Calculated properties

compound	symmetry	case	theory	remark	result	experiment
AgLuSSe	R-3m	-	MACE-MPA-0 (machine-learned potential)	-	bulk modulus 62 GPa	-
LuScIn2N4	I4/mmm	at 8 GPa	DFT-PBEsol	-	lowest zone-centre optic mode frequency (negative when imaginary) 115.7 cm-1	-
InV2	I4/mmm	+3% strain applied along the [001] axis	optB88-vdW	-	mean atomic volume 16.3 Å3/atom	-
α-Ta2C	-	under +2.4% shear between [11-20] and [1-100]	DFT-PBEsol	-	lowest zone-centre optic mode frequency (negative when imaginary) 123.7 cm-1	-
W3Ge4	I4/mmm	-	SevenNet-0 (machine-learned potential)	-	lowest zone-centre optic mode frequency (negative when imaginary) 25.18 cm-1	-
Sr4SSe3	P4/mmm	-	TM	-	E_form -2.18 eV atom⁻¹	-
Zn3CdS2Te2	Pm	-	DFT-PBEsol	-	mean atomic volume 24.8 Å3/atom	-
Cs2MgBrClI2	Immm	-	DFT-PBEsol	-	m_e* 0.38 m₀	-
In6PSb2As3	C2	-	DFT-PBEsol	-	E_form -0.14 eV atom⁻¹	-
Y2AsO2	I4/mmm	-	hybrid DFT (HSE06)	-	bulk modulus 82 GPa	-
IrMn3Hf2	R-3m	-	hybrid DFT (HSE06)	not the ground state	mean atomic volume 16.9 Å3/atom	-
ZrO2	P42/nmc	-	DFT-PBEsol	-	shear modulus (VRH average) 76.84 GPa; Hill-averaged Young's modulus 203.2 GPa; elastic stiffness constant C11 372.6 GPa; elastic stiffness constant C12 223.3 GPa; elastic stiffness constant C13 65.34 GPa	Young's modulus 205 GPa (298 K, partially stabilised with 3 mol% Y2O3); ZrO2 (baddeleyite, P21/c): shear modulus 97 GPa
CdSiPBi	I212121	+1.2% strain applied along the [010] axis	CAM-B3LYP	-	calculated minimum direct energy gap 2.597 eV; E_strained − E_unstrained 0.761 meV/atom; σ_uniaxial (tensile > 0) 0.776 GPa	-
Sr3Ra3Se2O4	P-1	-	DFT-PBEsol	-	bulk modulus 30 GPa	-
Cu2MgCa3	P4/mmm	biaxially strained by -1% in the (100) plane	DFT-PBEsol	-	lowest zone-centre optic mode frequency (negative when imaginary) 72.46 cm-1	-
Al4In2N3As3	P3m1	-	DFT (r2SCAN)	-	density of states N(E) averaged over approximately E_F ± 0.4 eV 0.062 states/eV per atom	-